Calculated properties

With PBEsol, we obtain for a (010)-oriented C5HfNb2Ta2 surface (No. 8) (4.5 Å thick layer) a surface energy γ of 1.97 J/m^2.
Calculations on the (11-20) surface of CsLaNF (R3m) (3.9 Å film) with RPBE (remark: doubtful) yield a calculated band gap Eg of 1.67 eV.
Calculations on a (11-20)-oriented AlAs5B4 surface (No. 160) (7.0 Å thick layer) with PBEsol yield an EA of 4.69 eV.
Calculations on a (110)-oriented Cu2Ni surface (No. 225) (9.4 Å thick layer) with r2SCAN+rVV10 yield a surface energy γ of 1.73 J/m^2.
Calculations on magnesium silicon nitride (No. 156) with PBEsol yield an average volume per atom of 10.9 A^3/atom.
Calculations on GeSiW (No. 107) with PET-OMAD-S (machine-learned potential) (remark: without LO-TO splitting) yield a highest Γ-point phonon frequency of 357 1/cm.
Calculations on Cs2HgO2 (No. 139) with LDA yield a calculated min. direct gap of 2.002 eV.
Measurements on InSb (zincblende, F-43m) find an electron affinity of 4.72 eV (300 K). With PBEsol, we obtain for a (11-20)-oriented wurtzite indium(III) antimonide surface (4.7 Å thick layer) an EA of 3.53 eV.
Calculations on the (11-20) surface of HfMoCN (P3m1) (8.9 Å film) with PBEsol yield a density of states within about 0.2 eV of the Fermi energy of 0.588 states/eV per atom.
Calculations on GeN2OSi (No. 9) with PBE yield a ΔEf of -1.09 eV atom⁻¹.
With PBEsol, we obtain for a (010)-oriented HfMoP2 surface (No. 44) (8.6 Å thick layer) a density of states within about 0.2 eV of the Fermi energy of 0.555 states/eV per atom.
With PBE, we obtain for the (11-20) surface of Al4As3Sb (R3m) (8.3 Å film) an ionization potential (IP) of 5.14 eV.
Calculations on the (001) surface of MgPb (Pmma) (10.7 Å film) with PET-MAD-S 1.6 (machine-learned potential) (remark: doubtful) yield a surface energy γ of 0.36 J/m^2.
Calculations on Co3Ge2SiTa3 (No. 189) with PBEsol yield a theoretical density of 12.22 g/cc, an average nearest-neighbor distance of 2.437 Å, an a-axis length of 6.188 Å, a length of lattice vector c of 3.661 Å and an avg. distance from Ta to its 15 NNs of 2.872 Å.
Calculations on AlAs2Bi2Ga3 (No. 8) with PET-MAD-S 1.6+D3(BJ) (machine-learned potential) yield an average volume per atom of 26.7 A^3/atom.
With PET-MAD-S 1.6 (machine-learned potential), we obtain for a (11-20)-oriented Bi2GaIn surface (No. 166) (4.3 Å thick layer) a surface energy γ of 0.28 J/m^2.